Calculated properties

Li4FeSbO6 in C2 | r2SCAN+U shifted to the HSE06 gap | index of refraction at 589 nm for light polarized perpendicular to the ab-plane: 1.87 | real part of the refractive index at 589 nm with the electric field 4° off the b axis: 1.94 | refractive index n at 4° from [100] (λ = 589 nm): 1.95
SrCa2Ag9 in R-3m | r²SCAN | interband ε_2 at 0.5 eV: 122 | interband ε_2 at 0.75 eV: 63 | interband ε_2 at 1 eV: 30 | interband ε_2 at 1.25 eV: 18 | interband ε_2 at 1.5 eV: 9.7 | interband ε_2 at 2 eV: 4.5
BiCo2F9 in C2 | r2SCAN+U | size of the spin moment per cobalt atom with spin-orbit interaction included: 3.10 Bohr magnetons
SrCrN₃ in Cmcm | r²SCAN | electric field gradient (EFG) V_zz at strontium nuclei: 2.42 ×10²¹ V/m² | asymmetry parameter of the electric field gradient at Sr: 0.47 | magnitude of the Sr quadrupole coupling constant: 17.9 MHz | frequency of the uppermost Sr NQR line: 2.93 MHz | electric field gradient (EFG) V_zz at chromium nuclei: -2.33 ×10²¹ V/m² | asymmetry parameter of the electric field gradient at Cr: 0.18
In5Sb in Amm2 | r²SCAN | N(E_F): 0.37 per eV per atom
Hf₂TiNi₂Pt₂As₄ in Pm | r²SCAN | ⟨V_Bader⟩(Hf): 13.0 Å^3 | ⟨V_Bader⟩(Ti): 10.4 Å^3 | ⟨V_Bader⟩(Ni): 12.4 Å^3 | ⟨V_Bader⟩(Pt): 20.9 Å^3 | ⟨V_Bader⟩(As): 19.6 Å^3
La4RuAu in C2/c | r²SCAN | cell volume per atom: 29.9 Å³ per atom
LaZn₂Al₆ in P4/mmm | r²SCAN | width of the energy range where the principal components of Re ε differ in sign: 0.00 eV | mean ε2 over 800–2500 nm (interband only, no Drude term): 62
Sr₂PdGa₇ in P-4m2 | r²SCAN | resistivity × MFP, worst axis: 33.0 ×10⁻¹⁶ Ω m²
K₂Pu₂HfSe₆ in C2/m | r2SCAN+rVV10 | ⟨V_Bader⟩(K): 22.2 Å^3 | ⟨V_Bader⟩(Pu): 21.5 Å^3 | ⟨V_Bader⟩(Hf): 13.5 Å^3 | ⟨V_Bader⟩(Se): 38.0 Å^3
Sc₄O in Cmce | r²SCAN | normalized volume derivative of the magnetic moment, (V/M)(dM/dV): -0.41 | bulk modulus −V(∂P/∂V): 79.8 GPa
CuSc₆S₄ in Cmcm | r²SCAN | real part of the relative permittivity at 633 nm: -5.4 | absorptive part ε_2 of the complex permittivity for 633 nm light: 10
Mg5Al2Sb6 in Pbam | r2SCAN+rVV10 | ⟨q_Bader⟩(Mg): 1.59 e | ⟨q_Bader⟩(Al): 1.73 e | ⟨q_Bader⟩(Sb): -1.90 e
TlSnBrF2 in P21/m | r2SCAN+rVV10 | energy offset between the first and second valence bands: 0.21 eV
Rb2VCl5F in I4mm | r2SCAN+U+rVV10 shifted to the HSE06 gap | n_∞: 1.81 | ε_inf: 3.27 | refractive index at a wavelength of 589 nm: 1.88 | Δn (long-wavelength limit): 0.018 | Δn at 589 nm: 0.043 | direct absorption onset at α = 1 μm⁻¹: 2.99 eV
BaPt₂Al₉ in I4₁/amd | r²SCAN | interband ε_2 at 3 eV: 18 | interband ε_2 at 5 eV: 5.9